Relaxed structures from a DFT study of a Ge dangling bond (backed by two Ge and one O) near the interface of HfO2 on Ge(001)

They can include metastable forms and reference structures, such as a clean host or a free molecule. Learned potentials proposed many of the starting structures, and made any amorphous part.

A reaction's end (FGe88H5Hf37O86), relaxed in r2SCAN:
217
Lattice="11.3521 0 0 0 11.3521 0 -0.0988 -0.4446 27.7928" pbc="T T T"
H 1.722 7.393 0.144
Ge 0.405 2.457 0.446
Ge 8.152 5.493 0.523
Ge 5.884 7.957 0.493
Ge 2.709 0.049 0.6
Ge 3.355 4.954 0.611
Ge 10.956 8.948 0.551
Ge 8.644 0.107 0.688
Ge 5.166 3.205 0.684
H 1.409 7.043 0.731
Ge 9.794 7.014 1.663
Ge 7.05 9.83 1.726
Ge 1.486 4.105 1.925
Ge 4.208 6.888 1.911
Ge 4.218 1.373 1.965
Ge 10.085 1.464 2.044
Ge 1.334 9.959 1.996
Ge 6.954 4.101 2.078
Ge 11.303 5.619 3.148
Ge 8.479 8.45 3.235
Ge 5.657 11.225 3.242
Ge 2.784 8.412 3.262
Ge 2.785 2.697 3.449
Ge 8.521 2.776 3.392
Ge -0.009 -0.037 3.502
Ge 5.64 5.622 3.459
Ge 7.084 1.274 4.71
Ge 9.926 4.264 4.735
Ge 1.36 6.987 4.666
Ge 4.223 9.848 4.705
Ge 4.216 4.153 4.803
Ge 7.085 7.079 4.768
Ge 9.872 9.826 4.754
Ge 1.411 1.35 4.912
Ge 5.679 2.722 6.143
Ge 2.778 5.597 6.138
Ge 11.322 8.404 6.124
Ge 8.473 -0.1 6.169
Ge 11.316 2.823 6.209
Ge 8.506 5.662 6.176
Ge 5.644 8.47 6.173
Ge 2.855 11.248 6.219
Ge 7.078 4.181 7.547
Ge 4.287 1.339 7.616
Ge 9.881 1.353 7.574
Ge 1.406 4.224 7.622
Ge 4.197 7.02 7.55
Ge 9.927 7.044 7.621
Ge 1.385 9.814 7.563
Ge 7.075 9.869 7.613
Ge 5.692 -0.071 9.044
Ge 11.318 -0.094 8.954
Ge 2.851 2.785 9
Ge 8.495 2.799 8.993
Ge -0.014 5.629 9.038
Ge 5.627 5.594 8.951
Ge 2.783 8.408 8.996
Ge 8.52 8.484 9.037
Ge 1.393 1.331 10.329
Ge 7.057 7.019 10.346
Ge 7.118 1.378 10.436
Ge 9.943 4.182 10.427
Ge 4.22 9.83 10.367
Ge 4.241 4.22 10.458
Ge 1.359 7.056 10.49
Ge 9.948 9.902 10.5
Ge 2.795 -0.084 11.725
Ge 0.02 2.706 11.8
Ge 5.686 2.772 11.841
Ge 8.512 5.666 11.763
Ge 5.62 8.398 11.765
Ge 8.591 0.051 11.906
Ge 2.734 5.589 11.879
Ge 0 8.493 11.991
Ge 4.141 1.361 13.132
Ge 7.046 9.933 13.073
Ge 7.275 4.099 13.18
Ge 4.178 6.998 13.241
Ge 1.312 4.152 13.286
Ge 9.888 7.013 13.345
Ge 10.076 1.383 13.44
Ge 1.489 9.971 13.35
Ge 5.871 5.663 14.309
Ge 5.495 -0.148 14.428
Ge 10.825 5.123 14.54
Ge 8.187 8.377 14.532
Ge 2.668 2.6 14.633
Ge 9.142 3.314 14.642
Ge 3.181 8.762 14.631
O 6.758 7.244 14.709
Ge 0.347 0.176 14.937
O 4.392 10.019 15.244
H 6.292 0.534 15.556
O 1.587 1.412 15.586
O 3.814 3.174 15.771
O 5.815 5.261 16.034
H 11.28 5.397 15.962
O 2.559 8.516 16.229
O 8.024 8.832 16.248
O 2.979 5.751 16.279
O 8.78 3.023 16.362
O 10.929 10.887 16.353
O 8.447 5.947 16.672
Hf 6.584 7.138 16.862
O -0.056 7.978 17.064
O 4.939 8.066 17.209
O 4.274 0.602 17.343
Hf 4.027 4.478 17.378
Hf 1.815 6.945 17.419
O 8.043 0.548 17.481
O 5.809 3.056 17.476
Hf 7.519 4.199 17.488
Hf 4.024 9.82 17.552
O 2.065 10.627 17.575
Hf 2.362 1.254 17.89
O 2.279 3.311 17.902
O 0.258 5.679 17.893
Hf 6.163 1.138 17.957
Hf 0.225 9.772 18.057
Hf 8.134 9.883 18.125
O 6.088 10.304 18.13
Hf 9.819 6.796 18.203
O 5.859 5.642 18.369
Hf 9.702 1.614 18.507
O 7.632 7.737 18.517
O 0.463 1.246 18.641
O 2.831 5.658 18.803
O 9.833 10.958 18.82
O 10.484 3.533 18.925
O 1.847 8.337 18.912
O 8.041 2.751 19
O 8.337 5.275 18.979
O 9.847 8.7 18.978
Hf 0.988 4.248 19.16
O 3.958 9.887 19.574
O 5.734 0.961 19.864
O 2.834 1.088 19.857
O 4.224 3.716 19.861
Hf 6.808 6.454 19.939
O 10.236 6.221 20.108
O 7.733 10.199 20.108
O 0.565 10.264 20.069
Hf 9.147 4.084 20.468
O 5.973 8.173 20.514
O 10.069 1.525 20.643
Hf 5.727 10.243 20.603
O 1.221 2.912 20.749
Hf 0.892 0.889 20.819
Hf 3.426 5.421 20.781
Hf 2.402 9.092 20.753
Hf 4.423 2.076 20.921
O 1.312 5.437 20.893
Hf 9.61 10.167 20.866
O 7.876 5.45 21.343
O 3.356 7.353 21.289
O 5.386 5.769 21.445
O 10.512 4.373 21.917
Hf 10.949 6.647 21.925
O 9.453 8.435 21.861
O 8.144 3.042 22.046
O 4.155 9.537 22.044
O 0.853 8.3 22.076
O 1.968 10.831 22.052
O 5.406 0.298 22.246
O 10.826 -0.25 22.285
O 8.32 0.063 22.372
Hf 5.153 7.736 22.392
O 3.198 1.735 22.489
O 5.36 3.117 22.517
Hf 1.027 3.935 22.532
O 3.073 4.387 22.489
Hf 9.542 1.667 22.709
Hf 6.794 4.484 22.753
O 6.729 9.181 22.752
O 0.315 1.994 23.145
Hf 3.622 -0.151 23.325
O 9.579 6.428 23.438
O 6.77 6.653 23.372
Hf 0.596 9.815 23.43
O 0.804 5.796 23.488
Hf 8.372 8.154 23.672
Hf 6.776 -0.256 23.773
Hf 3.829 3.201 23.958
O 4.636 7.492 24.323
O 2.434 9.757 24.301
O 9.579 3.341 24.429
O 10.275 9.051 24.358
O 9.331 0.896 24.648
O 1.791 3.641 24.554
O 6.765 1.585 24.715
O 7.381 4.5 24.713
O 4.982 10.428 24.651
O 4.858 4.712 24.78
O 3.009 1.362 24.904
O 7.958 9.841 24.944
O 0.292 -0.19 25.073
Hf 1.032 1.709 25.091
Hf 9.366 5.324 25.09
Hf 6.076 6.276 25.288
Hf 1.477 5.659 25.416
O 8.113 6.957 25.489
Hf 8.284 2.386 25.641
Hf 3.686 8.824 25.588
Hf 9.727 10.547 25.613
O 2.366 7.356 25.802
O 11.028 5.628 26.137
O 11.166 2.393 26.603
O 5.296 7.824 26.64
F 0.149 8.387 26.735
O 2.632 4.667 26.809
O 8.452 0.624 26.993
O 8.617 4.081 26.959
H 5.561 2.357 27.074
O 3.394 9.916 27.267
O 1.533 0.822 27.601
O 6.673 6.019 27.621
O 9.74 9.829 27.679

A reaction's end (FGe88H5Hf37O86), relaxed in r2SCAN:
217
Lattice="11.3521 0 0 0 11.3521 0 -0.0988 -0.4446 27.7928" pbc="T T T"
Ge 0.323 2.388 0.413
Ge 2.614 0.103 0.531
Ge 8.113 5.45 0.536
Ge 5.84 7.909 0.518
Ge 10.812 8.734 0.483
Ge 8.632 11.18 0.65
Ge 5.062 3.173 0.684
Ge 3.277 4.965 0.695
Ge 9.734 6.935 1.754
Ge 6.956 9.767 1.786
Ge 1.207 9.892 1.845
Ge 1.373 4.06 1.908
Ge 4.144 1.328 1.97
Ge 10.033 1.293 1.981
Ge 6.889 4.036 2.048
Ge 4.169 6.861 1.957
Ge 11.241 5.556 3.188
Ge 2.697 8.41 3.207
Ge 8.477 2.675 3.32
Ge 8.404 8.383 3.272
Ge 5.576 11.189 3.267
Ge 2.706 2.663 3.432
Ge 5.61 5.566 3.469
Ge 11.322 11.225 3.471
Ge 1.315 6.961 4.65
Ge 7.038 1.232 4.699
Ge 9.86 4.168 4.715
Ge 4.141 9.799 4.699
Ge 9.831 9.774 4.747
Ge 4.158 4.108 4.79
Ge 7.031 7.019 4.798
Ge 1.355 1.286 4.89
Ge 5.633 2.683 6.131
Ge 2.735 5.571 6.123
Ge 11.279 8.361 6.123
Ge 11.263 2.756 6.195
Ge 8.465 5.59 6.171
Ge 5.579 8.426 6.169
Ge 2.801 11.209 6.218
Ge 8.435 11.213 6.157
Ge 7.033 4.135 7.548
Ge 4.243 1.298 7.604
Ge 9.837 1.307 7.579
Ge 1.359 4.181 7.593
Ge 4.148 6.983 7.556
Ge 9.89 6.988 7.607
Ge 1.338 9.776 7.565
Ge 7.029 9.831 7.595
Ge 5.59 5.56 8.946
Ge 5.655 -0.104 9.032
Ge 11.282 -0.13 8.959
Ge 2.812 2.756 8.981
Ge 8.46 2.763 8.998
Ge 11.307 5.584 9.027
Ge 2.744 8.381 9.002
Ge 8.484 8.444 9.012
Ge 1.363 1.308 10.323
Ge 7.027 6.989 10.33
Ge 7.076 1.344 10.429
Ge 9.919 4.149 10.432
Ge 4.202 4.188 10.447
Ge 4.187 9.809 10.37
Ge 1.325 7.016 10.482
Ge 9.912 9.86 10.488
Ge 2.772 -0.088 11.732
Ge 0.005 2.677 11.813
Ge 5.656 2.756 11.834
Ge 8.489 5.649 11.753
Ge 5.601 8.374 11.752
Ge 8.555 0.018 11.884
Ge 2.715 5.567 11.876
Ge -0.029 8.458 11.977
Ge 7.026 9.903 13.064
Ge 4.13 1.353 13.155
Ge 7.244 4.092 13.167
Ge 4.165 6.982 13.231
Ge 1.301 4.141 13.301
Ge 9.865 6.989 13.342
Ge 1.457 9.945 13.33
Ge 10.021 1.351 13.42
Ge 5.859 5.66 14.321
Ge 5.495 -0.169 14.428
Ge 10.795 5.098 14.539
Ge 8.176 8.366 14.537
Ge 9.105 3.295 14.62
Ge 3.178 8.766 14.602
Ge 2.623 2.56 14.667
O 6.744 7.234 14.726
Ge 0.268 0.121 14.901
O 4.391 10.001 15.244
H 6.311 0.507 15.547
O 1.486 1.373 15.534
O 5.8 5.231 16.041
H 11.246 5.367 15.963
O 3.587 2.883 16.071
O 2.568 8.489 16.199
O 8.741 3.021 16.338
O 3.001 5.664 16.302
O 8.022 8.826 16.253
O 10.888 10.836 16.338
O 8.451 5.945 16.679
Hf 6.586 7.129 16.875
O -0.014 7.981 17.073
O 4.942 8.056 17.233
O 4.331 0.546 17.339
Hf 1.865 6.936 17.4
O 8.085 0.534 17.49
O 5.808 3.042 17.495
Hf 7.527 4.198 17.501
Hf 4.021 4.444 17.478
O 2.087 10.683 17.516
Hf 4.005 9.804 17.573
Hf 2.44 1.342 17.73
Hf 6.205 1.117 17.948
O 0.29 5.692 17.861
Hf 0.272 9.787 18.031
O 2.236 3.369 18.064
Hf 8.178 9.872 18.141
Hf 9.853 6.801 18.194
O 6.132 10.286 18.191
O 5.894 5.638 18.383
Hf 9.744 1.609 18.523
O 7.658 7.737 18.52
O 0.519 1.228 18.59
O 2.872 5.714 18.836
O 1.975 8.385 18.844
O 9.881 10.955 18.835
O 10.507 3.533 18.926
O 8.071 2.754 18.994
O 8.375 5.28 18.988
O 9.881 8.692 18.978
Hf 0.952 4.337 19.237
O 3.995 9.943 19.587
O 2.901 1.17 19.752
O 4.29 3.772 19.843
O 5.789 0.985 19.863
Hf 6.851 6.465 19.948
O 0.618 10.238 20.043
O 10.327 6.205 20.096
O 7.799 10.204 20.136
Hf 9.179 4.082 20.471
O 6.028 8.188 20.533
O 10.123 1.541 20.633
Hf 5.787 10.263 20.586
Hf 0.993 0.904 20.678
Hf 2.463 9.098 20.728
O 1.243 2.93 20.78
Hf 3.47 5.452 20.805
Hf 4.469 2.114 20.878
O 1.366 5.483 20.947
Hf 9.68 10.2 20.879
O 3.429 7.377 21.288
O 7.952 5.5 21.354
O 5.443 5.781 21.464
O 10.563 4.368 21.917
Hf 10.993 6.664 21.94
O 9.557 8.479 21.929
O 8.192 3.059 22.033
O 0.927 8.294 22.038
O 4.241 9.563 22.035
O 2.064 10.854 21.968
O 10.921 -0.199 22.262
O 5.497 0.321 22.26
O 8.41 0.102 22.376
O 3.242 1.756 22.428
Hf 5.212 7.766 22.409
O 5.414 3.139 22.524
O 3.114 4.396 22.502
Hf 1.073 3.937 22.564
Hf 9.641 1.708 22.742
Hf 6.858 4.507 22.735
O 6.796 9.196 22.793
Hf 3.693 -0.105 23.253
O 0.353 2.081 23.266
O 6.784 6.716 23.398
Hf 0.676 9.838 23.378
O 0.855 5.813 23.492
O 9.625 6.414 23.469
Hf 8.435 8.159 23.73
Hf 6.929 -0.243 23.765
Hf 3.895 3.215 23.955
O 2.546 9.758 24.216
O 4.565 7.468 24.334
O 9.524 3.333 24.423
O 10.494 8.998 24.483
O 1.869 3.682 24.635
O 9.506 0.844 24.657
O 7.345 4.605 24.68
O 5.061 10.453 24.668
O 6.942 1.55 24.788
O 0.481 -0.154 24.941
O 3.125 1.389 24.852
O 4.821 4.717 24.874
O 8.117 9.854 24.91
Hf 9.321 5.301 25.105
Hf 1.129 1.706 25.16
Hf 6.074 6.271 25.299
Hf 1.484 5.639 25.411
O 8.138 6.963 25.514
Hf 3.891 9.019 25.524
Hf 9.94 10.532 25.703
Hf 8.488 2.235 25.756
O 2.168 7.589 25.816
O 11.062 5.575 26.104
H 1.455 8.127 26.187
O 11.027 2.304 26.571
O 5.264 7.833 26.661
O 2.624 4.968 26.917
H -0.066 7.838 26.939
O 8.517 0.446 27.006
O 8.606 4.061 26.951
H 5.431 2.341 27.064
O 3.311 10.01 27.157
F 11.161 10.786 27.343
O 1.732 1.116 27.531
O 6.651 6.003 27.609
O 9.306 9.282 27.608

A reaction's end (FGe88H5Hf37O86), relaxed in r2SCAN:
217
Lattice="11.3521 0 0 0 11.3521 0 -0.0988 -0.4446 27.7928" pbc="T T T"
Ge 0.327 2.364 0.465
Ge 8.092 5.439 0.53
Ge 5.838 7.906 0.5
Ge 2.676 0.01 0.627
Ge 3.24 4.961 0.623
Ge 5.065 3.196 0.652
Ge 8.853 11.117 0.709
Ge 11.036 8.677 0.842
Ge 7.062 9.722 1.737
Ge 9.69 6.894 1.825
Ge 1.416 4.041 1.931
Ge 4.158 6.857 1.921
Ge 4.187 1.35 1.966
Ge 10.081 1.324 2.078
Ge 6.886 4.031 2.056
Ge 1.346 9.937 2.097
Ge 11.267 5.537 3.205
Ge 5.664 11.194 3.212
Ge 2.783 8.373 3.31
Ge 8.41 8.37 3.33
Ge 8.48 2.693 3.355
Ge 2.75 2.655 3.458
Ge 5.606 5.575 3.454
Ge 0.011 11.278 3.595
Ge 7.066 1.227 4.714
Ge 9.895 4.171 4.742
Ge 1.344 6.937 4.685
Ge 4.243 9.814 4.71
Ge 4.19 4.113 4.804
Ge 7.029 7.007 4.824
Ge 9.856 9.774 4.783
Ge 1.419 1.328 4.969
Ge 5.667 2.691 6.139
Ge 2.773 5.566 6.149
Ge 11.318 8.362 6.142
Ge 11.304 2.787 6.241
Ge 8.495 5.598 6.184
Ge 5.631 8.44 6.207
Ge 2.878 11.215 6.235
Ge 8.47 11.223 6.177
Ge 4.296 1.315 7.629
Ge 9.877 1.318 7.591
Ge 7.067 4.143 7.556
Ge 1.401 4.203 7.631
Ge 4.183 6.994 7.566
Ge 9.922 7.002 7.623
Ge 1.391 9.782 7.563
Ge 7.081 9.844 7.62
Ge -0.02 -0.119 8.955
Ge 5.714 -0.087 9.048
Ge 2.857 2.773 8.999
Ge 8.5 2.779 8.998
Ge 0 5.617 9.044
Ge 5.633 5.58 8.953
Ge 2.787 8.392 9.007
Ge 8.533 8.464 9.033
Ge 1.407 1.317 10.32
Ge 7.063 7.017 10.34
Ge 7.135 1.364 10.439
Ge 9.955 4.173 10.419
Ge 4.241 9.818 10.358
Ge 4.244 4.217 10.455
Ge 1.373 7.047 10.498
Ge 9.966 9.882 10.498
Ge 2.837 -0.079 11.703
Ge 8.539 5.681 11.741
Ge 0.039 2.701 11.782
Ge 5.699 2.774 11.82
Ge 5.636 8.398 11.769
Ge 8.617 0.044 11.898
Ge 2.758 5.597 11.889
Ge 0.031 8.496 11.991
Ge 4.173 1.368 13.12
Ge 7.288 4.116 13.128
Ge 7.063 9.944 13.068
Ge 1.332 4.147 13.267
Ge 4.197 7.016 13.265
Ge 9.92 7.018 13.333
Ge 1.544 9.981 13.319
Ge 10.102 1.385 13.423
Ge 5.915 5.681 14.291
Ge 5.536 -0.116 14.434
Ge 10.84 5.113 14.511
Ge 8.233 8.401 14.51
Ge 2.708 2.618 14.614
Ge 9.136 3.326 14.577
O 6.803 7.266 14.692
Ge 3.226 8.808 14.651
Ge 0.429 0.206 14.877
O 4.414 10.081 15.266
H 6.326 0.58 15.555
O 1.642 1.434 15.571
O 3.864 3.234 15.72
H -0.056 5.372 15.934
O 5.893 5.275 16.019
O 3.056 5.802 16.25
O 2.594 8.552 16.241
O 8.08 8.876 16.227
O 8.711 3.069 16.275
O 11.047 10.829 16.26
O 8.51 5.998 16.644
Hf 6.642 7.174 16.839
O 0.002 7.963 17.022
O 5.028 8.151 17.179
Hf 4.073 4.506 17.346
O 4.352 0.67 17.434
Hf 7.526 4.232 17.442
Hf 1.881 6.957 17.401
O 8.099 0.601 17.519
O 5.809 3.104 17.5
Hf 4.114 9.883 17.607
O 2.148 10.676 17.58
O 2.346 3.334 17.889
O 0.316 5.676 17.858
Hf 2.424 1.285 17.953
Hf 0.327 9.769 17.955
Hf 6.247 1.221 18.069
Hf 8.162 9.921 18.095
O 6.178 10.383 18.144
Hf 9.885 6.762 18.162
O 5.869 5.706 18.339
O 7.685 7.795 18.5
Hf 9.738 1.605 18.584
O 0.5 1.306 18.656
O 9.944 10.904 18.671
O 2.878 5.661 18.789
O 10.485 3.551 18.89
O 8.34 5.315 18.93
O 1.959 8.379 18.862
O 8.029 2.777 18.962
O 9.994 8.628 19.016
Hf 1.009 4.241 19.134
O 4.084 9.94 19.623
O 2.855 1.101 19.915
Hf 6.824 6.521 19.908
O 5.814 0.981 19.976
O 4.25 3.71 19.958
O 0.631 10.295 20.003
O 10.274 6.143 20.073
O 7.911 10.234 20.14
Hf 9.154 4.15 20.425
O 6.025 8.236 20.526
O 10.042 1.522 20.639
O 1.212 2.924 20.734
Hf 2.471 9.15 20.71
Hf 9.848 9.928 20.686
Hf 3.429 5.431 20.782
Hf 5.883 10.304 20.753
Hf 0.883 0.92 20.858
O 1.326 5.421 20.863
Hf 4.44 2.073 21.021
O 7.904 5.547 21.295
O 3.365 7.388 21.252
O 5.393 5.806 21.41
O 9.424 8.339 21.834
O 10.499 4.375 21.918
Hf 10.915 6.623 21.922
O 0.806 8.314 21.942
O 8.11 3.136 21.971
O 4.152 9.586 22.066
O 1.94 10.853 22.052
O 10.732 10.986 22.223
O 5.34 0.372 22.362
Hf 5.127 7.79 22.367
O 8.054 0.359 22.533
O 3.129 1.793 22.52
Hf 1.015 3.948 22.512
O 3.054 4.46 22.538
O 5.33 3.159 22.645
Hf 9.431 1.706 22.698
Hf 6.783 4.553 22.674
O 6.702 9.303 22.719
O 0.29 1.959 23.06
O 6.733 6.75 23.315
Hf 3.563 -0.108 23.368
O 0.783 5.828 23.444
O 9.519 6.39 23.424
Hf 0.599 9.76 23.369
Hf 8.338 8.142 23.638
Hf 6.72 -0.2 23.927
Hf 3.753 3.279 24.023
O 2.43 9.725 24.243
O 4.619 7.54 24.303
O 9.456 3.303 24.418
O 10.347 8.924 24.368
O 1.672 3.656 24.56
O 7.236 4.644 24.611
O 9.535 0.845 24.659
O 4.903 10.469 24.727
O 2.896 1.386 24.921
O 8.023 9.845 24.895
O 0.357 -0.247 24.998
Hf 0.912 1.7 25.024
O 4.685 4.768 24.954
O 6.931 1.501 25.067
Hf 9.217 5.313 25.064
Hf 6.009 6.3 25.258
Hf 1.373 5.699 25.419
O 8.048 7.004 25.466
Hf 3.648 8.833 25.586
Hf 9.822 10.438 25.594
O 2.255 7.422 25.653
Hf 8.572 2.192 25.839
O 10.895 5.61 26.046
H 0.985 8.943 26.515
O 10.984 2.254 26.62
H 0.873 9.672 26.623
O 5.219 7.791 26.66
O 8.551 4.048 26.94
O 2.448 4.726 26.86
O 8.695 0.335 27.043
H 5.463 2.332 27.054
O 3.395 9.907 27.293
O 1.456 0.748 27.622
O 6.656 6.003 27.614
O 9.94 9.473 27.627
F 0.727 7.233 27.754

A reaction's end (FGe88H5Hf37O86), relaxed in r2SCAN:
217
Lattice="11.3521 0 0 0 11.3521 0 -0.0988 -0.4446 27.7928" pbc="T T T"
Ge 0.448 2.451 0.46
Ge 8.143 5.489 0.529
F 1.415 7.2 0.533
Ge 5.895 7.971 0.514
Ge 0.008 8.397 0.521
Ge 2.689 0.019 0.632
Ge 8.677 0.125 0.572
Ge 3.355 4.993 0.646
Ge 5.146 3.211 0.702
Ge 9.796 6.958 1.732
Ge 7.103 9.853 1.692
Ge 1.506 4.096 1.941
Ge 4.221 6.903 1.94
Ge 4.223 1.351 1.965
Ge 10.073 1.451 1.998
Ge 1.294 9.893 1.969
Ge 6.952 4.087 2.079
Ge 11.296 5.565 3.181
Ge 8.485 8.444 3.225
Ge 5.677 11.2 3.229
Ge 2.786 8.419 3.269
Ge 8.531 2.759 3.38
Ge 2.802 2.68 3.454
Ge 5.655 5.615 3.467
Ge 11.325 11.287 3.451
Ge 7.094 1.256 4.7
Ge 1.37 6.965 4.66
Ge 4.241 9.828 4.706
Ge 9.881 9.808 4.747
Ge 4.231 4.139 4.808
Ge 9.936 4.218 4.757
Ge 7.104 7.07 4.769
Ge 1.406 1.309 4.88
Ge 5.692 2.704 6.141
Ge 2.783 5.579 6.138
Ge -0.02 8.383 6.118
Ge 11.326 2.774 6.212
Ge 8.517 5.64 6.177
Ge 5.656 8.449 6.178
Ge 2.861 11.229 6.206
Ge 8.479 11.231 6.164
Ge 7.088 4.162 7.549
Ge 4.289 1.321 7.609
Ge 9.887 1.321 7.58
Ge 1.412 4.196 7.618
Ge 4.205 6.998 7.552
Ge 9.936 7.026 7.62
Ge 1.395 9.794 7.557
Ge 7.083 9.85 7.618
Ge -0.026 -0.121 8.958
Ge 5.694 -0.088 9.043
Ge 2.859 2.765 9.002
Ge 8.503 2.776 8.995
Ge -0.009 5.604 9.035
Ge 5.634 5.571 8.953
Ge 2.789 8.389 8.994
Ge 8.529 8.462 9.041
Ge 1.396 1.312 10.331
Ge 7.063 6.995 10.349
Ge 7.121 1.361 10.439
Ge 9.948 4.16 10.431
Ge 4.222 9.812 10.369
Ge 4.25 4.198 10.464
Ge 1.365 7.034 10.486
Ge 9.957 9.879 10.506
Ge 2.794 -0.103 11.73
Ge 0.025 2.686 11.808
Ge 8.513 5.637 11.771
Ge 5.627 8.381 11.763
Ge 8.597 0.033 11.907
Ge 5.694 2.754 11.855
Ge 2.74 5.57 11.877
Ge 0.006 8.469 11.994
Ge 4.144 1.338 13.138
Ge 7.054 9.915 13.074
Ge 7.28 4.079 13.209
Ge 4.182 6.984 13.237
Ge 1.32 4.136 13.29
Ge 9.892 6.988 13.343
Ge 1.486 9.955 13.36
Ge 10.072 1.369 13.45
Ge 5.869 5.652 14.32
Ge 5.502 -0.171 14.433
Ge 10.836 5.107 14.546
Ge 8.193 8.355 14.529
Ge 2.673 2.583 14.637
Ge 3.189 8.752 14.626
Ge 9.155 3.298 14.675
O 6.755 7.234 14.723
Ge 0.332 0.158 14.951
O 4.413 9.988 15.258
H 6.297 0.529 15.554
O 1.581 1.396 15.595
O 3.808 3.14 15.797
O 5.803 5.261 16.049
H 11.292 5.396 15.963
O 2.573 8.506 16.229
O 8.042 8.81 16.248
O 2.975 5.729 16.285
O 8.822 3.016 16.411
O 10.913 10.893 16.384
O 8.446 5.939 16.691
Hf 6.582 7.134 16.871
O -0.035 7.982 17.073
O 4.257 0.592 17.333
O 4.915 8.015 17.264
Hf 4.034 4.465 17.383
Hf 1.833 6.946 17.42
O 8.057 0.561 17.486
O 5.833 3.039 17.477
Hf 7.535 4.197 17.517
Hf 4.028 9.792 17.56
O 2.064 10.616 17.576
Hf 6.149 1.106 17.921
Hf 2.358 1.247 17.852
O 2.272 3.305 17.905
O 0.27 5.693 17.911
O 6.097 10.291 18.015
Hf 0.227 9.773 18.071
Hf 8.144 9.889 18.1
Hf 9.83 6.8 18.209
O 5.887 5.619 18.388
Hf 9.7 1.637 18.5
O 7.63 7.738 18.523
O 0.459 1.238 18.646
O 2.841 5.658 18.808
O 10.505 3.553 18.93
O 1.875 8.338 18.92
O 9.816 10.988 18.888
O 8.067 2.773 19.04
O 8.368 5.286 19.002
O 9.844 8.714 18.953
Hf 1.007 4.258 19.161
O 3.984 9.892 19.595
O 5.736 0.929 19.839
O 2.829 1.091 19.836
O 4.227 3.721 19.826
Hf 6.822 6.464 19.944
O 10.255 6.252 20.134
O 7.696 10.14 20.071
O 0.595 10.258 20.076
Hf 9.177 4.089 20.485
O 5.943 8.159 20.526
O 10.095 1.617 20.667
Hf 5.74 10.233 20.655
Hf 0.881 0.896 20.781
O 1.245 2.917 20.756
Hf 3.439 5.425 20.782
Hf 2.401 9.105 20.757
Hf 4.422 2.072 20.865
O 1.328 5.442 20.908
Hf 9.55 10.191 20.89
O 3.349 7.354 21.302
O 7.893 5.471 21.359
O 5.393 5.774 21.459
Hf 10.97 6.652 21.949
O 9.448 8.451 21.898
O 10.537 4.385 21.96
O 8.153 3.062 22.068
O 0.853 8.329 22.115
O 4.126 9.539 22.078
O 1.958 10.862 22.072
O 8.307 0.079 22.226
O 5.416 0.301 22.249
O 10.806 -0.221 22.29
O 5.381 3.122 22.437
Hf 5.133 7.744 22.404
O 3.222 1.745 22.466
Hf 1.071 3.933 22.53
O 3.109 4.372 22.481
Hf 9.569 1.718 22.728
Hf 6.774 4.507 22.729
O 6.702 9.229 22.717
O 0.309 2.044 23.2
Hf 3.625 -0.12 23.302
O 6.749 6.691 23.397
Hf 0.581 9.856 23.448
O 0.878 5.813 23.499
O 9.603 6.413 23.467
Hf 6.88 -0.173 23.728
Hf 8.363 8.128 23.68
Hf 3.914 3.162 23.934
O 4.561 7.488 24.344
O 10.3 9.041 24.433
O 2.416 9.815 24.361
O 8.891 0.831 24.516
O 9.517 3.243 24.471
O 1.856 3.647 24.568
O 6.454 1.667 24.674
O 7.357 4.475 24.693
O 4.883 4.726 24.72
O 5.008 10.435 24.659
O 3.058 1.354 24.888
O 7.894 9.777 24.909
O 0.151 -0.068 25.025
Hf 1.087 1.728 25.134
Hf 9.345 5.26 25.099
Hf 6.06 6.281 25.312
Hf 1.492 5.583 25.41
O 8.109 6.901 25.49
Hf 8.028 2.416 25.597
Hf 3.858 9.013 25.552
Hf 9.631 10.579 25.585
O 2.279 7.468 25.905
O 11.057 5.563 26.092
O -0.049 2.497 26.619
O 5.284 7.832 26.647
O 2.744 4.786 26.803
H 11.22 8.143 26.813
O 8.567 4.097 26.924
H 2.148 7.449 26.869
O 8.297 0.783 26.969
H 5.544 2.39 27.08
O 3.401 9.9 27.282
O 9.718 9.958 27.499
O 1.55 0.795 27.577
O 6.658 6.024 27.619
